{"compound": "KCaP", "space_group": "P4/nmm", "method": "PBEsol", "remark": "doubtful", "static dielectric constant": 27.2}
{"compound": "BaBiO3 (barium bismuthate)", "space_group": "R3", "method": "r²SCAN", "static dielectric constant": 24.5, "experiment": "BaBiO3 (C2/m): static permittivity = 30.4"}
{"compound": "chalcopyrite zinc silicon arsenide", "space_group": "I-42d", "method": "PBEsol", "remark": "doubtful", "static dielectric constant": 14.5}
{"compound": "AuRhO2", "space_group": "P63/mmc", "method": "PBEsol", "remark": "doubtful", "static dielectric constant": 17.0}